Calculated properties

| crystal | case | functional | remark | E_rel vs. AbBcBbA BcCaCcB stacking [meV per unit cell] | vdW gap d_vdW (atomic plane to atomic plane) [Å] | ΔV (top vacuum − bottom vacuum) [mV] |
|---|---|---|---|---|---|---|
| a bilayer of MoSiGeN4 (N-Ge-N-Mo-N-Si-N from the bottom) on WSi2N4 in AbBcBbA AbBcBbA stacking | sites lettered from the bottom, anions in capitals, strained to a common lattice | DFT (LDA) | not checked against measurements | 46.84 | 3.571 | 549.0 |